vacancy-ordered double perovskite cesium hexachlorotitanate
functional: the Bethe-Salpeter equation for an X-ray absorption spectrum (on r2SCAN's bands)
cross-section at the first peak of the Cl K edge by the Bethe-Salpeter equation: 0.08 Mb